Simulation summary

## near-interfacial V_O defect containing 2 added H atoms, a-Al2O3 on a-InGaZnO4, depth in a-InGaZnO4 = 0.7 Å, relative to interface 2
HISS results
remark: one site in one model; shallow levels aren't counted; the passivant doesn't stay bonded at the defect; its depth differs with its charge
stable charge with the Fermi level at the VBM of amorphous InGaZnO4: 4 e
stable charge with the Fermi level at the CBM of amorphous InGaZnO4: 2 e

## an O vacancy near the interface of amorphous SiO2 on amorphous InGaZnO4 (model 2), 1.8 Å into the amorphous SiO2 from interface 2, at a site bonded to 1 In + 1 Si
TASK results
remark: one site in one model; shallow levels aren't counted
stable charge with the Fermi level at the VBM of amorphous InGaZnO4: 2 e
stable charge with the Fermi level at the CBM of amorphous InGaZnO4: 0.00 e